Computed values

InGaZnO<sub>4</sub> (amorphous), In atom (bonded to 6 O; 3.55 Å from the defect) at an O vacancy holding one H (charge +1; as H on metal; the missing O was bonded to 2 In, 1 Ga and 1 Zn; nearest metals In at 2.0 Å, Zn at 2.1 Å, Ga at 2.2 Å, In at 2.8 Å and Zn at 3.2 Å) | r2SCAN (remark: such values missed their lab check, which had only other elements; a learned potential made the glass) | quadrupole coupling constant C_Q of ¹¹⁵In: -231 MHz | EFG asymmetry parameter η: 0.46